Simulation summary

Calculations on randomly placed In atoms on Cu sites in Cu in Fm-3m (5.8 per 100 lattice sites) with DFT-PBEsol yield a root-mean-square displacement of the atoms from their lattice sites of 0.10 Å and a largest principal strain against the perfect crystal at equal volume (in any cell, uncertain by up to 2 points) of 0.3 %.

Calculations on Ta randomly substituted for Ru in ruthenium (Ru) in P6₃/mmc, No. 194 (defect-to-lattice-site ratio 3.1:100) with DFT-PBEsol yield a root-mean-square displacement of the atoms from their lattice sites of 0.03 Å and a largest principal strain against the perfect crystal at equal volume (in any cell, uncertain by up to 2 points) of 0.1 %.

With DFT-PBEsol, we obtain for Ru randomly substituted for Ti in titanium disilicide (TiSi₂) in Fddd, No. 70 (19% of Ti sites, equivalent to 6.2 per 100 total lattice sites) a root-mean-square displacement of the atoms from their lattice sites of 0.04 Å and a largest principal strain against the perfect crystal at equal volume (in any cell, uncertain by up to 2 points) of 1.0 %.

Calculations on Hf randomly substituted for Mo in molybdenum (Mo) in Im3̄m, No. 229 (defect-to-lattice-site ratio 3.0:100) with DFT-PBEsol yield a root-mean-square displacement of the atoms from their lattice sites of 0.03 Å and a largest principal strain against the perfect crystal at equal volume (in any cell, uncertain by up to 2 points) of 0.1 %.

With DFT-PBEsol, we obtain for randomly placed Ge atoms on Al sites in NiAl in Pm-3m (6.1 per 100 lattice sites, or 12% of the Al sites) a root-mean-square displacement of the atoms from their lattice sites of 0.03 Å and a largest principal strain against the perfect crystal at equal volume (in any cell, uncertain by up to 2 points) of 0.4 %.

Calculations on random vacancies on the Si sublattice of cobalt monosilicide (CoSi) in P2₁3, No. 198 (12% of Si sites or 6.2 defects per 100 total sites, initial magnetic moments parallel) with DFT-PBEsol (remark: not fully relaxed) yield a root-mean-square displacement of the atoms from their lattice sites of 0.07 Å and a largest principal strain against the perfect crystal at equal volume (in any cell, uncertain by up to 2 points) of 0.2 %.

With DFT-PBEsol, we obtain for Pt randomly substituted for Rh in rhodium metal (Rh) in Fm3̄m, No. 225 (defect-to-lattice-site ratio 5.8:100) a root-mean-square displacement of the atoms from their lattice sites of 0.02 Å and a largest principal strain against the perfect crystal at equal volume (in any cell, uncertain by up to 2 points) of 0.1 %.

With DFT-PBEsol, we obtain for Al randomly substituted for Si in cobalt disilicide (CoSi₂) in Fm3̄m, No. 225 (4% of Si sites, equivalent to 2.9 per 100 total lattice sites) a root-mean-square displacement of the atoms from their lattice sites of 0.03 Å and a largest principal strain against the perfect crystal at equal volume (in any cell, uncertain by up to 2 points) of 0.3 %.

Calculations on Cl randomly substituted for Ir in AlIr in Pm3̄m, No. 221 (24% of Ir sites, equivalent to 11.8 per 100 total lattice sites) with DFT-PBEsol (remark: the lattice partly rebuilt itself on relaxing; a cell changed shape, which a film might not allow; not fully relaxed) yield a root-mean-square displacement of the atoms from their lattice sites of 0.67 Å and a largest principal strain against the perfect crystal at equal volume (in any cell, uncertain by up to 2 points) of 6.8 %.

Calculations on F randomly substituted for Si in nickel monosilicide (NiSi) in Pnma, No. 62 (6% of Si sites, equivalent to 3.1 per 100 total lattice sites) with DFT-PBEsol (remark: a cell changed shape, which a film might not allow) yield a root-mean-square displacement of the atoms from their lattice sites of 0.12 Å and a largest principal strain against the perfect crystal at equal volume (in any cell, uncertain by up to 2 points) of 4.1 %.

Calculations on Ir randomly substituted for Al in scandium trialuminide (Al₃Sc) in Pm3̄m, No. 221 (16% of Al sites, equivalent to 12.0 per 100 total lattice sites) with DFT-PBEsol yield a root-mean-square displacement of the atoms from their lattice sites of 0.11 Å and a largest principal strain against the perfect crystal at equal volume (in any cell, uncertain by up to 2 points) of 0.3 %.